First-principles data

r2SCAN+rVV10 predicts that a free-standing (001) film of 4 cation layers cut from monoclinic (P21/c) Hf0.5Zr0.5O2 (Hf and Zr in alternate planes, with 2 H2O taken up on each face per 27 Å² cell) (remark: not checked against measurements) has an energy relative to the bulk monoclinic (P21/c) phase and free H2O at 0 K of -19.3 meV per cation and an energy of the crystal that it was cut from relative to the bulk monoclinic (P21/c) phase of 0.4 meV per cation.
r2SCAN+rVV10 predicts that a free-standing (110) slab of tetragonal (P42/nmc) HfO2 with 2 cation layers (indexed with a = 3.6 Å, b = 3.6 Å, c = 5.2 Å, coverage of 2 H2O per 26 Å² on each surface) (remark: not checked against measurements) has an energy relative to the bulk monoclinic (P21/c) phase and free H2O at 0 K of -68.1 meV per cation and an energy of the crystal that it was cut from relative to the bulk monoclinic (P21/c) phase of 127.8 meV per cation.
HSE06 on r2SCAN+rVV10 geometries predicts that a free-standing (001) film of 6 cation layers cut from tetragonal (P42/nmc) ZrO2 (indexed on a 3.6 × 3.6 × 5.2 Å cell, with 4 H2O taken up on each face per 26 Å² cell) (remark: not checked against measurements; it may have no barrier to the lower form; only metastable) has an energy relative to the bulk monoclinic (P21/c) phase and free H2O at 0 K of -36.9 meV per cation.